An O atom (bonded to 1 In, 2 Ga and 1 Zn at 1.84 to 2.27 Å) in amorphous InGaZnO4 of low density (5.53 g/cm³) (defect-free, quenched sample 1) was studied in HSE06 on r2SCAN geometries (remark: such values missed their lab check; a learned potential made the glass), where its quadrupole coupling C_Q of ¹⁷O equals -3.11 MHz.